Simulation summary

Q: What does DFT-PBEsol give for Sr<sub>2</sub>TaN<sub>3</sub> (C2/c, monoclinic)?
A: The formation energy from the elements is -1.22 eV atom⁻¹.

Q: What does r2SCAN+SOC give for TaNbW<sub>2</sub> (P4/mmm, tetragonal)?
A: The formation energy from the elements is -0.06 eV atom⁻¹.

Q: What does rVV10 give for a two-dimensional (2D) nanosheet of TeAsCl (P3m1, trigonal) (1-layer)?
A: The formation energy from the elements is -0.30 eV atom⁻¹.

Q: What does DFT (r2SCAN) give for V3C2 (Cmcm)?
A: The formation energy from the elements is -0.64 eV atom⁻¹.

Task: estimate the DFT-PBEsol result for Pd8Ga2Ge (Immm).
Answer: formation energy from the elements -0.48 eV atom⁻¹

Task: estimate the PET-MAD-S 1.6 (machine-learned potential) result for Y<sub>3</sub>LuSi<sub>4</sub> (Cm, monoclinic).
Answer: formation energy from the elements -0.89 eV atom⁻¹

Q: What does DFT-PBEsol give for Ca<sub>12</sub>Sn<sub>3</sub>SiO<sub>4</sub> (Im-3m, cubic)?
A: The formation energy from the elements is -1.67 eV atom⁻¹.

Q: What does PET-MAD-S 1.6 (machine-learned potential) give for W<sub>6</sub>Si<sub>3</sub>CN<sub>2</sub> (P2, monoclinic)?
A: The formation energy from the elements is -0.01 eV atom⁻¹.